Simulation summary

[r²SCAN+rVV10] amorphous Si61Y39 oxynitride with 31% N (remark: a learned potential made the glass): electronic dielectric constant = 3.48, static dielectric constant κ = 11.2
[r²SCAN+rVV10] a-Si9.3Al7.3Te18O65.5 (remark: a learned potential made the glass): electronic dielectric constant = 3.37, static dielectric constant κ = 10.3
[r²SCAN+rVV10] a-In13.1Ga10.3Sn8.7Zn7.6O60.2 (remark: a learned potential made the glass): electronic dielectric constant = 4.16, static dielectric constant κ = 15.2
[r²SCAN+rVV10] amorphous Hf40La36Zr24 oxynitride with 25% N (remark: a learned potential made the glass): electronic dielectric constant = 5.03, static dielectric constant κ = 24.6
[r²SCAN+rVV10] a-Ta18.5Zr11.8O69.7 (remark: a learned potential made the glass): electronic dielectric constant = 4.38, static dielectric constant κ = 19.7
[r²SCAN+rVV10] a-Ti19.3Pb15.1Nb3.4O62.2 (remark: a learned potential made the glass): electronic dielectric constant = 5.12, static dielectric constant κ = 28.3
[r²SCAN+rVV10] a-Al29Hf9.2O61.8 (remark: a learned potential made the glass): electronic dielectric constant = 3.22, static dielectric constant κ = 10.8
[r²SCAN+rVV10] amorphous Si61Y39 oxide (remark: a learned potential made the glass): electronic dielectric constant = 2.87, static dielectric constant κ = 9.53
[r²SCAN+rVV10] a-Hf32.8Lu6.7O30.3N30.3 (remark: a learned potential made the glass): electronic dielectric constant = 5.99, static dielectric constant κ = 28.0
[r²SCAN+rVV10] a-La36Al4O60 (remark: a learned potential made the glass): electronic dielectric constant = 4.17, static dielectric constant κ = 26.7
[r²SCAN+rVV10] amorphous In₂O₃-Ga₂O₃-ZnO-Al₂O₃ (molar ratio 60.4:12.6:19.8:7.2) (remark: a learned potential made the glass): electronic dielectric constant = 4.23, static dielectric constant κ = 15.3
[r²SCAN+rVV10] a-Si28.9Ca14.9O23N33.1 (remark: a learned potential made the glass): electronic dielectric constant = 3.47, static dielectric constant κ = 10.3
[r²SCAN+rVV10] a-Si28.1Zr9.4O37.5N25 (remark: a learned potential made the glass): electronic dielectric constant = 3.66, static dielectric constant κ = 9.90
[r²SCAN+rVV10] amorphous Ba40Hf30Zr30 oxide (remark: a learned potential made the glass): electronic dielectric constant = 3.79, static dielectric constant κ = 16.8
[r²SCAN+rVV10] a-Hf20.1Zr11.9Ba2O66 (remark: a learned potential made the glass): electronic dielectric constant = 4.35, static dielectric constant κ = 21.4
[r²SCAN+rVV10] a-Si21Mg15.6B2.3O61.1 (remark: a learned potential made the glass): electronic dielectric constant = 2.42, static dielectric constant κ = 6.09
[r²SCAN+rVV10] a-Ti18.5Hf8.4Ta5.5O67.6 (remark: a learned potential made the glass): electronic dielectric constant = 5.09, static dielectric constant κ = 26.5
[r²SCAN+rVV10] amorphous arsenic-selenium-sulfur (22 at.% As, 49 at.% Se and 29 at.% S) (remark: a learned potential made the glass): electronic dielectric constant = 6.61, static dielectric constant κ = 8.40
[r²SCAN+rVV10] amorphous Si80Ti20 oxide (remark: a learned potential made the glass; the cells have voids): electronic dielectric constant = 2.51, static dielectric constant κ = 5.11
[r²SCAN+rVV10] a-Ta17.3Ti11.4Sc2.2O69.2 (remark: a learned potential made the glass): electronic dielectric constant = 4.65, static dielectric constant κ = 23.1
[r²SCAN+rVV10] a-Zr16Hf12.8Mg6.8O64.4 (remark: a learned potential made the glass): electronic dielectric constant = 4.34, static dielectric constant κ = 22.9
[r²SCAN+rVV10] amorphous Si78Zr22 oxynitride with 76% N (remark: a learned potential made the glass): electronic dielectric constant = 4.55, static dielectric constant κ = 11.8
[r²SCAN+rVV10] amorphous Ta78Ti17Si5 oxide (remark: a learned potential made the glass): electronic dielectric constant = 4.27, static dielectric constant κ = 19.5
[r²SCAN+rVV10] a-Hf19.3Al18.6O53.4N8.7 (remark: a learned potential made the glass): electronic dielectric constant = 4.03, static dielectric constant κ = 15.2
[r²SCAN+rVV10] amorphous Si58N29C8H5 at 2.353 g/cm³ (remark: a learned potential made the glass): electronic dielectric constant = 8.09, static dielectric constant κ = 11.6
[r²SCAN+rVV10] a-Si20.4B16.7O56.5N6.3 (remark: a learned potential made the glass): electronic dielectric constant = 2.25, static dielectric constant κ = 3.85
[r²SCAN+rVV10] a-Si25La10.5Al1.9O50.7N11.9 (remark: a learned potential made the glass): electronic dielectric constant = 3.14, static dielectric constant κ = 10.7
[r²SCAN+rVV10] a-Si33.8B6.4O24.5N35.2 (remark: a learned potential made the glass): electronic dielectric constant = 3.33, static dielectric constant κ = 6.62
[r²SCAN+rVV10] a-Nb21.4Ge4.2Zr4.2O70.2 (remark: a learned potential made the glass): electronic dielectric constant = 4.21, static dielectric constant κ = 19.9
[r²SCAN+rVV10] a-Zr12.4Al8.9Nb7.9Y5.2O65.6 (remark: a learned potential made the glass): electronic dielectric constant = 4.21, static dielectric constant κ = 19.2
[r²SCAN+rVV10] a-Si29.1Li4.3B2.5O64.1 (remark: a learned potential made the glass): electronic dielectric constant = 2.18, static dielectric constant κ = 4.56
[r²SCAN+rVV10] a-Al24.8La12.4Sc2.8O60 (remark: a learned potential made the glass): electronic dielectric constant = 3.38, static dielectric constant κ = 14.5